crystal; space group; method; density [g/cm3]
Dy5Si3C; #193; r²SCAN; 7.62